When MnCo2 [P-3m1] is calculated with DFT (r2SCAN), the main component V_zz of the EFG tensor at Mn is 0.99 ×10²¹ V/m², the asymmetry parameter η of the Mn EFG tensor is 0.00, the Mn quadrupolar coupling magnitude is 7.93 MHz, the highest Mn NQR frequency is 2.38 MHz, the main component V_zz of the EFG tensor at Co is 1.53 ×10²¹ V/m² and the asymmetry parameter η of the Co EFG tensor is 0.00. We ran DFT (r2SCAN) on Ba4 Ir2 O9 [No. 164] and found that its resistivity–mean free path product along the worst axis is 563 ×10⁻¹⁶ Ω m² and its transport spin polarization P_t is -100 %. When Ag1 Bi1 Cu2 F8 [No. 97] is calculated with r²SCAN+U, the average Bader charge of Ag is 0.83 e, the average Bader charge of Bi is 2.31 e, the average Bader charge of Cu is 1.41 e and the average Bader charge of F is -0.75 e. When Al7 Pt4 Y3 [No. 12] is calculated with DFT (r2SCAN), the formation energy from the elements is -1.09 eV/atom. We ran DFT (r2SCAN) on Cu2Ag7 [I4/mmm] and found that its L* (CIELAB colour) is 95, its a* (CIELAB colour) is -1, its yellowness (b*) is 12 and its chroma (C*_ab) is 12. We ran r²SCAN+U on Ca1 Cr3 O13 P3 [No. 11] and found that its total magnetic moment per atom is 0.15 μ_B/atom. When Y6MgZn [I4/mmm] is calculated with DFT (r2SCAN), the shortest Y–Mg distance is 3.21 Å, the shortest Y–Zn distance is 3.21 Å and the nearest-neighbour Y–Y distance is 3.56 Å. We ran r²SCAN+rVV10 on OsOCl3 [P42/mnm] and found that its conduction-band effective mass is 14.00 m₀. We ran DFT (r2SCAN) on In2 N1 Zr4 [No. 141] and found that its elastic shear modulus is 57.1 GPa, its elastic modulus (E) is 148 GPa, its Poisson's ratio ν is 0.30, its density is 7.38 g/cm^3, its B is 121 GPa and its universal anisotropy is 0.60. We ran DFT (r2SCAN) on H7 Rh1 Sr2 [No. 15] and found that its average Bader charge of Sr is 1.55 e, its average Bader charge of Rh is 0.11 e and its average Bader charge of H is -0.46 e. When Bi1 La4 Se2 Sn1 [No. 10] is calculated with r²SCAN+rVV10, the DOS at the Fermi level (SOC included) is 0.33 per eV per atom. We ran r²SCAN+U on BaCuF4 [I4/mcm] and found that its max. atomic-sphere spin moment m_s is 0.78 μB and its energy difference E_non-AM − E_AM between the most stable non-altermagnetic and altermagnetic orders is -0.4 meV per magnetic atom. We ran DFT (r2SCAN) on F5 K2 Pd1 Rb1 [No. 127] and found that its computed bandgap is 2.79 eV. We ran r²SCAN+rVV10 shifted to the HSE06 gap on FrK2Cu3As2 [R-3m] and found that its computed E_onset − E_g is 0.11 eV, its absorption threshold for vertical transitions at α = 10 μm⁻¹ is 2.43 eV, its direct contribution to the absorption coefficient at 589 nm is 3.3 per μm and its theoretical maximum power conversion efficiency of a 0.5 μm thick solar cell from direct absorption is 22.4 %. We ran DFT (r2SCAN) on Ga9 In1 Y2 [No. 123] and found that its nearest-neighbour Ga–Ga distance is 2.94 Å, its shortest In–Ga distance is 3.00 Å and its shortest Y–Ga distance is 3.00 Å. We ran r²SCAN+U on Co1 Mg5 O6 [No. 12] and found that its conduction-band effective mass is 24.00 m₀.